Simulation summary

At the HSE06 level, Al4GaN2P3 [I-4m2] shows a calculated electronic band gap of 0.57 eV.
According to r²SCAN+rVV10, kotulskite (PdTe) has a calculated electronic band gap of 0.00 eV. In the lab, it shows a band gap of 0 eV (NiAs type, a metal, no gap).
At the HSE06 level, Ni2Co3Pd [P-6m2] (-1% biaxial strain in the (11-20) plane) shows a calculated electronic band gap of 0.00 eV.
At the optB88-vdW level, SnBrI3 [P21] shows a calculated electronic band gap of 1.34 eV.